Simulation summary

[r2SCAN] tetragonal CMgSc2 (P4/nmm, no. 129): shear modulus of elasticity = 49 GPa, E = 118 GPa